First-principles data

| crystal | symmetry | theory | result |
|---|---|---|---|
| Mn4NiPt5 | Pmmm | DFT (r2SCAN) | sizes of spin moments (with spin-orbit coupling, Mn) 3.98 μB; sizes of spin moments (with spin-orbit coupling, Ni) 0.96 μB |
| La5Al2Sn5 | C2/m | DFT (r2SCAN) | elastic constant (C46) -9.8 GPa |
| C2HN3PbS | Pbca | r2SCAN+rVV10 | mean Bader charge (Pb) 1.27 e; mean Bader charge (C) 0.96 e; mean Bader charge (N) -0.99 e; mean Bader charge (H) 0.12 e; mean Bader charge (S) -0.36 e |
| SrNi4Si6 | I-42m | DFT (r2SCAN) | volume 14 Å³/atom |